Calculated properties

r2SCAN with spin–orbit coupling predicts that holes in the valence band of TlHgCl$_{3}$ (Pnma) has a thermopower at 600 K for a doping level of 1e+18 cm⁻³ of 699 μV K⁻¹, a thermopower at 600 K for a doping level of 1e+19 cm⁻³ of 501 μV K⁻¹, a thermopower at 600 K for a doping level of 1e+20 cm⁻³ of 304 μV K⁻¹ and a thermopower at 600 K for a doping level of 1e+21 cm⁻³ of 119 μV K⁻¹. HSE06 with spin–orbit coupling gives holes in the valence band of Sr$_{3}$Co(CN)$_{3}$ (P6$_{3}$/m) a thermopower at 600 K for a doping level of 1e+18 cm⁻³ of 804 μV K⁻¹, a thermopower at 600 K for a doping level of 1e+19 cm⁻³ of 606 μV K⁻¹, a thermopower at 600 K for a doping level of 1e+20 cm⁻³ of 407 μV K⁻¹ and a thermopower at 600 K for a doping level of 1e+21 cm⁻³ of 204 μV K⁻¹.